An In atom (bonded to 6 O at 2.12 to 2.26 Å) in amorphous multicomponent oxide with In, Ga and Zn cations in a mole ratio of 2:3:1 (quenched sample no. 2, free of defects) was studied in r²SCAN (remark: such values missed their lab check, which had only other elements; a learned potential made the glass), where its indium-115 quadrupolar coupling C_Q equals 121 MHz and its electric-field-gradient (EFG) asymmetry η equals 0.80.